First-principles data

| formula | symmetry | system | theory | result |
|---|---|---|---|---|
| orthorhombic NbW2Rh3Al6 | Cmmm | - | r²SCAN | E_f -0.6 eV/atom |
| tetragonal LaYPd5Ga2 | P4/mmm | substitutional cadmium impurity at the gallium site (Cd(Ga)), site fraction 1/8 | HSE | energy of substitution 1.4 eV |